Calculated properties

Task: estimate the r2SCAN result for the (010) facet of SrBiO3 [P2_1/c, No. 14].
Answer: surface energy 0.71 J/m²

Q: What does r2SCAN give for the (111) facet of Co9Ge4H2 [Fmm2, No. 42]?
A: The surface energy is 1.27 J/m².